Simulation summary

Within HSE06 hybrid DFT, N2 Na1 Ta1 [R-3m] (remark: without LO-TO splitting) is found to have a highest optical phonon frequency at Γ of 689 1/cm.

Ba3 Mo2 O9 [C2/c] was studied in HSEsol (remark: without LO-TO splitting), where its highest optical phonon frequency at Γ equals 904 1/cm.

Within HSE06 hybrid DFT, GaAl3O6 [P-1] (remark: without LO-TO splitting) is found to have a highest optical phonon frequency at Γ of 825 1/cm.

Within r2SCAN meta-GGA, O7 Sb1 Y3 [Cmcm] (remark: without LO-TO splitting) is found to have a highest optical phonon frequency at Γ of 798 1/cm.

Within r2SCAN+U, Ni2 O9 V4 [Cc] (remark: without LO-TO splitting) is found to have a highest optical phonon frequency at Γ of 677 1/cm.

Within r2SCAN meta-GGA, Ca2Ga2O5 [Ima2] (remark: without LO-TO splitting) is found to have a highest optical phonon frequency at Γ of 754 1/cm.

Within r2SCAN+U, Ag1 Ca1 O4 V1 [Pnma] (remark: without LO-TO splitting) is found to have a highest optical phonon frequency at Γ of 889 1/cm.

spinel ZnIn2O4 was studied in r2SCANh (remark: without LO-TO splitting), where its highest optical phonon frequency at Γ equals 612 1/cm.